r²SCAN+U predicts that MoCrLaO₆ (No. 163) has a hole mass (in the ab plane) of 3.2 m_e and a hole mass (along c) of 4.2 m_e. DFT (r2SCAN) predicts that Rh₂MnZr (No. 225) has a mean Bader charge (Zr) of 1.71 e, a mean Bader charge (Mn) of 0.68 e and a mean Bader charge (Rh) of -1.19 e.